| Formula | Symmetry | Theory | Mean bond length at the As site for 5-fold coordination [Å] |
|---|---|---|---|
| Li2Ni4As3P | No. 38 | DFT (PBEsol) | 2.333 |
| Y2Ru4Ge2AsP | No. 38 | DFT (r2SCAN) | 2.438 |